{"compound": "Ag1 Ga2 In1 S4", "space_group": "I4/m", "method": "DFT (r2SCAN)", "median photon energy hν for optical transitions [eV]": 4.426, "alloy formation enthalpy from the I4/mcm parent compounds InGaS2 and AgGaS2 [meV per atom]": 24.39}
{"compound": "N6 Sc5 Zr1", "space_group": "C2/m", "method": "BEEF-vdW", "average DOS within approximately ±0.4 eV of the Fermi level [states/eV per atom]": 0.134}
{"compound": "InAlO3", "space_group": "R3c", "method": "DFT-PBEsol", "formation energy from the elements [eV per atom]": -2.32}
{"compound": "Ag1 In1 Se2", "space_group": "R-3m", "system": "Sc dopant on an In site (Sc(In)), 1 in every 7 substituted", "method": "hybrid DFT (HSE06)", "remark": "doubtful: it includes the strain energy of another functional's geometry", "substitution energy E_sub [eV]": -3.22}
{"compound": "La6Sn2Te3S", "space_group": "P-1", "system": "Hf substituting for La (next to 2 S, 1 Sn and 3 Te), 1 in 18", "method": "BEEF-vdW", "remark": "doubtful: it includes the strain energy of another functional's geometry", "substitution energy E_sub [eV]": 3.00}
{"compound": "Pb2 Sr1 Te3", "space_group": "P-3m1", "system": "(11-20) slab, film thickness 4.6 Å", "method": "SevenNet-l3i5 (machine-learned potential)", "γ_surf [J/m^2]": 0.22}
{"compound": "Co2 Hf2 Zn1", "space_group": "Immm", "system": "(100) slab, film thickness 8.0 Å", "method": "hybrid DFT (HSE06)", "remark": "doubtful: it includes the strain energy of another functional's geometry", "γ_surf [J/m^2]": 2.04}
{"compound": "Sc4 Zn1 Zr1", "space_group": "P4/mmm", "method": "r²SCAN+D3(BJ)-ATM", "average DOS within approximately ±0.2 eV of the Fermi level [states/eV per atom]": 1.149}
{"compound": "Ga1 S1 Se1", "space_group": "P1", "system": "neutral vacancy on the S sublattice (V(S)) (3-fold site), simulation box of 36 atoms", "method": "DFT (LDA)", "calculated widest DOS gap near the Fermi level EF [eV]": 0.708, "calculated HOMO-LUMO gap [eV]": 0.708}
{"compound": "Cs2HgF4", "space_group": "I4/mmm", "system": "(001) surface, 14.2 Å film", "method": "hybrid DFT (HSE06)", "conduction band minimum below the vacuum level [eV]": 2.18}
{"compound": "In8P7As", "space_group": "Pmmm", "system": "neutral P vacancy (site 3 of 4), 32-atom cell, from the pure elements", "method": "DFT (LDA)", "remark": "doubtful: it includes the strain energy of another functional's geometry", "formation energy E_f [eV]": 0.11}
{"compound": "Mn4 Nb1 P2", "space_group": "P42/mnm", "system": "(001) slab, film thickness 7.2 Å", "method": "r²SCAN+rVV10", "average DOS within approximately ±0.4 eV of the Fermi level [states/eV per atom]": 1.028}
{"compound": "Al3 As4 Ga1", "space_group": "P3m1", "system": "neutral Ga-on-As antisite defect (Ga(As)) (site 4 of 4), simulation box of 32 atoms", "method": "DFT (r2SCAN)", "remark": "doubtful", "total spin magnetic moment of the cell [Bohr magnetons]": 0.113, "highest spin moment of any atom [Bohr magnetons]": 0.022}
{"compound": "Ag1 Ti2", "space_group": "I4/mmm", "system": "Si dopant on a Ti site (Si(Ti)), 1 in every 18 substituted", "method": "SCAN+rVV10", "average DOS within approximately ±0.4 eV of the Fermi level [states/eV per atom]": 0.740}
{"compound": "Ta3WS6Te2", "space_group": "P1", "system": "Se substituting for S (next to 2 Ta and 1 W), 1 in 24", "method": "HSE06+D3(BJ)", "remark": "doubtful: the cells may differ in a second way, such as a distortion that only some of them made, so their differences needn't come from the stated change", "substitution energy E_sub [eV]": 0.42}
{"compound": "Co1 Ge1 Pr1", "space_group": "P4/nmm", "system": "(100) slab, film thickness 4.1 Å", "method": "BEEF-vdW", "magnetic moment per atom [μ_B/atom]": 0.69}
{"compound": "As1 Au1 Ca1", "space_group": "P-6m2", "method": "MACE-MPA-0 (machine-learned potential)", "B0 [GPa]": 56}
{"compound": "Al3 Ni1 Ti2", "space_group": "P63/mmc", "method": "DFT (r2SCAN)", "remark": "doubtful", "formation energy from the elements [eV per atom]": -0.55}
{"compound": "V3W3Cr2", "system": "(010) film, about 8 Å thick ({110} on the underlying tetragonal axes), with Mo for the outermost V", "method": "DFT-PBEsol", "average nearest-neighbor distance ⟨dNN⟩ [angstrom]": 2.536, "geometric thickness (center to center of the outermost atoms) [angstrom]": 6.472, "substituent–host nearest-neighbor distance in the film [angstrom]": 2.573}
{"compound": "Al6 Au1 Pd5", "space_group": "P2/m", "system": "(001) slab, film thickness 13.0 Å", "method": "DFT (r2SCAN)", "average DOS within approximately ±0.2 eV of the Fermi level [states/eV per atom]": 0.303}
{"compound": "Al4 C1 O4", "space_group": "Cmc21", "system": "Pd dopant on an Al site (Pd(Al)) (site 2 of 3), 1 in every 24 substituted", "method": "WC", "total spin magnetic moment of the cell [Bohr magnetons]": 1, "highest spin moment of any atom [Bohr magnetons]": 0.516}
{"compound": "Cr3 W1", "system": "slab cut parallel to the (110) plane, thickness ≈ 8 Å, Mo substituted for the outermost Cr", "method": "hybrid DFT (HSE06)", "work function φ [eV]": 5.14}
{"compound": "TaSeS", "space_group": "Pm", "method": "r²SCAN+D3(BJ)", "density ρ [g cm⁻³]": 7.836, "average nearest-neighbor distance ⟨dNN⟩ [angstrom]": 2.496, "lattice parameter a [angstrom]": 5.886, "lattice constant b [angstrom]": 3.408, "length of lattice vector c [angstrom]": 12.54, "conventional-cell β [degrees]": 100.1}
{"compound": "Ti2VSi2Ge", "space_group": "Cmmm", "system": "(010) surface, 12.8 Å film", "method": "hybrid DFT (HSE06)", "average DOS within approximately ±0.2 eV of the Fermi level [states/eV per atom]": 0.382}
{"compound": "Co3 Fe2 Ge1", "space_group": "P-3m1", "system": "(10-10) slab, film thickness 13.8 Å", "method": "HISS", "work function φ [eV]": 3.72}
{"compound": "h-BN", "space_group": "P63/mmc", "system": "two-dimensional crystal, 2-layer stack", "method": "hybrid DFT (HSE06)", "ionization energy [eV]": 6.59}
{"compound": "Al2 Ga2 N1 P3", "space_group": "R3m", "method": "hybrid DFT (HSE06)", "formation energy from the elements [eV per atom]": -0.55}
{"compound": "Cd3 Se1 Te2", "space_group": "Cm", "system": "neutral vacancy on the Se sublattice (V(Se)) (site 2 of 2), supercell size: 36 atoms, reference: pure elements", "method": "DFT (r2SCAN)", "formation energy E_f [eV]": 3.10}
{"compound": "Nb2MoWB2", "space_group": "Pm", "method": "vdW-DF-cx", "calculated band-gap energy [eV]": 0.00}
{"compound": "Ag4 Zr1", "space_group": "I4/m", "system": "(110) slab, film thickness 18.5 Å", "method": "hybrid DFT (HSE06)", "remark": "doubtful: it includes the strain energy of another functional's geometry", "γ_surf [J/m^2]": 1.17}
{"compound": "D019 Co3Pt", "system": "(0001) slab, film thickness 4.1 Å", "method": "hybrid DFT (HSE06)", "average DOS within approximately ±0.2 eV of the Fermi level [states/eV per atom]": 0.357, "spin polarisation of the electronic states near the Fermi level [%]": -41.68, "highest spin moment of any atom [Bohr magnetons]": 2.219}
{"compound": "PbGe4O9", "space_group": "C2", "system": "neutral Ge vacancy (site 1 of 3), 28-atom cell", "method": "revM11", "remark": "doubtful", "calculated widest DOS gap near the Fermi level EF [eV]": 4.984, "calculated HOMO-LUMO gap [eV]": 4.984}